DFT results

LDA gives the Cu2Mg3 (110) surface (space group P4_132) a work function Φ of 3.65 eV.
r²SCAN gives the Fe7Mn2Si3 (101) surface (space group P2_1/m) a work function Φ of 4.32 eV.
r²SCAN predicts that the WSi2 (001) surface (space group Fddd) has a work function Φ of 4.15 eV. In experiments on WSi2 (I4/mmm), the work function is 4.7 eV (approximate mid-value of reported values).
r2SCAN+rVV10 predicts that the Pd2RuLa3Li3 (10-12) surface (space group P-62m) has a work function Φ of 2.77 eV.
r²SCAN predicts that the Co2MnTa (110) surface (space group Fm-3m) has a work function Φ of 4.73 eV.
GGA-PBEsol gives the (201) surface of TbIrSi (space group Pnma) a work function Φ of 3.59 eV.
r²SCAN gives the Ni4LuAs2 (301) surface (space group P4_2/mnm) (spin-restricted) a work function Φ of 4.18 eV.
r²SCAN predicts that the (100) surface of Ti8CN2 (space group C2/m) has a work function Φ of 3.67 eV.
r²SCAN predicts that the In4IrCa (001) surface (space group Pmma) has a work function Φ of 3.45 eV.
r²SCAN gives the Cr3Si-type NiV3 (321) surface a work function Φ of 3.95 eV.
r²SCAN predicts that the In2Au15Cu2Nb (10-1) surface (space group C2/m) has a work function Φ of 4.62 eV.
LDA predicts that the Nb2N3 (100) surface (space group Pnma) has a work function Φ of 5.36 eV.